Calculated properties

- CoAl₂Si (P6₃/mmc, no. 194): WC DOS near EF (about ±0.2 eV) 0.430 states/eV per atom
- Cu₂HgPbS₂Se₂ (Fmm2, no. 42): DFT-LDA DOS near EF (about ±0.2 eV) 0.292 states/eV per atom
- TaNbFe (Imma, no. 74): vdW-DF-cx enthalpy of formation 0.00 eV/atom
- Zn₆Te₅Se (Cm, no. 8): PET-MAD-S 1.6 (machine-learned potential) volume 27.5 Å^3/atom
- In5AlAs3P3 (P3m1): DFT (r2SCAN) me* 0.06 m0
- ScAg₂Ga (P4/mmm, no. 123): DFT (r2SCAN) (ρλ)_ab 12.29 10⁻¹⁶ Ω m², product of resistivity and electron mean free path along the c direction 24.19 10⁻¹⁶ Ω m²
- Ag₆AsPS₈ (Pm, no. 6): hybrid DFT (HSE06) volume 22.5 Å^3/atom
- CdZn3S3Te (Cm), +3% uniaxial strain along [100], other dimensions held: hybrid DFT (HSE06) minimum optical phonon frequency ω_min at the Γ point (imaginary modes negative) 40.58 cm-1
- LaYSc2Sb2 (Imma): rev-vdW-DF2 DOS near EF (about ±0.4 eV) 1.061 states/eV per atom
- FeZn₅ (R32, no. 155): hybrid DFT (HSE06) (remark: not the ground state) DOS near EF (about ±0.2 eV) 0.215 states/eV per atom, near-EF spin polarization -23.76 %, maximum site-projected spin moment 2.921 μ_B
- CsLiTeCl6 (P312), at 4 GPa: DFT-LDA calculated bandgap 2.06 eV
- MgCuGa (P6̄2m, no. 189): DFT (r2SCAN) electrical resistivity at 300 K 11.9 uOhm cm
- MgZrIrIn (F4̄3m, no. 216), ε_biax = +3% in the (001) plane, all other strains zero: hybrid DFT (HSE06) calculated minimum direct energy gap 1.685 eV, strain energy Es 27.12 meV per atom, avg. in-plane stress (+ = tension) 7.832 GPa
- Ta₃Se (Pm3̄n, no. 223): MS-PBEl DOS near EF (about ±0.2 eV) 0.503 states/eV per atom
- C15 LaNi₂ (Fd3̄m, no. 227): hybrid DFT (HSE06) enthalpy of formation -0.23 eV/atom; vs experiment: LaNi2 (phase not stated): formation enthalpy = -59.9 kJ/mol
- BaPdLiGa (R3m), on the lattice of BaPdCuGa: hybrid DFT (HSE06) (remark: without LO-TO splitting) highest-frequency Γ mode without LO–TO splitting 387 cm-1
- HfV₂C (Cmmm, no. 65): MACE-MPA-0 (machine-learned potential) (remark: without LO-TO splitting) highest-frequency Γ mode without LO–TO splitting 525 cm-1
- Cd₂Pb₂STe₃ (P3m1, no. 156), in the Cd₂Hg₂STe₃ lattice: r2SCAN+SOC calculated minimum direct energy gap 1.023 eV
- LaIrGa₃ (I4mm, no. 107), in the LaNiGa₃ lattice: MACE-MPA-0 (machine-learned potential) minimum optical phonon frequency ω_min at the Γ point (imaginary modes negative) 65.92 cm-1
- CsNa₂Bi (Pmmn, no. 59): DFT (PBEsol) B0 11 GPa
- Zn8SeTe7 (P3m1), -2% biaxial strain in the (10-10) plane: DFT (PBEsol) calculated minimum direct energy gap 0.659 eV
- Sr₂AlAu (Amm2, no. 38): DFT (r2SCAN) mass per unit volume 5.219 g cm⁻³, average nearest-neighbour interatomic distance 2.922 Å, lattice constant a 4.579 Å, b 4.991 Å, c lattice constant 11.11 Å, average nearest-neighbor distance at the 2-coordinate Al site 2.538 Å
- Sc₂AlN₃ (I4/mmm, no. 139): GW (G0W0 from r2SCAN) calculated bandgap 1.39 eV
- Sr₂Zn₄InGaGe₂ (Amm2, no. 38): PBEsol+D3(BJ) (remark: doubtful: it includes the strain energy of another functional's geometry) enthalpy of formation -0.39 eV/atom